Computed values

[r2SCAN+rVV10] Hf0.5Zr0.5O2 (Pca2₁) doped with Ce at 6.25% of the cation sublattice, (111) film at -1% biaxial strain, one quasi-random Hf15Zr15Ce2O64 cell: average Bader charge of Ce = 2.41 e, average Bader charge of Hf = 2.73 e, average Bader charge of Zr = 2.69 e, average Bader charge of O = -1.34 e
[r2SCAN+rVV10] Ce-substituted HfO2 (monoclinic, P21/c) with a Ce cation fraction of 6.25%, clamped to the polar phase's (001) plane at 0% biaxial strain, in its own lowest orientation, one quasi-random Hf30Ce2O64 cell: average Bader charge of Ce = 2.41 e, average Bader charge of Hf = 2.72 e, average Bader charge of O = -1.35 e
[r2SCAN+rVV10] ZrO2 (Pca2₁) doped with Ce at 6.25% of the cation sublattice, (001) film at +2% biaxial strain, one quasi-random Zr30Ce2O64 cell: average Bader charge of Ce = 2.42 e, average Bader charge of Zr = 2.69 e, average Bader charge of O = -1.34 e